CsSbBrF3 in P-1 by r2SCAN -> dNN(Sb–F) 1.95 Å, dNN(Cs–F) 3.00 Å, dNN(Sb–Br) 3.07 Å